First-principles data

GGA-PBE run on EuAu2Si2 (I4/mmm) finished: site magnetic moment (max.) = 6.70 μ_B, magnetic polarization J = 0.00 T, magnitude of the spin polarisation P at the Fermi energy = 0.0 %, FM stabilisation energy against the most favourable competing order = -6 meV per magnetic atom
r²SCAN+U run on orthorhombic lanthanum chromium oxide finished: density = 6.73 g/cm³, formation energy ΔEcp relative to the most competing phases = -127 meV atom⁻¹; vs measured: density 6770 kg/m³ (298 K, theoretical density from lattice constants)